Simulation summary

At the PBEsol level, the (100) facet of Cu3Pt in #139 (5.6 Å slab) shows a mean density of states in a window of roughly ±0.2 eV centred on EF of 0.372 states/eV per atom.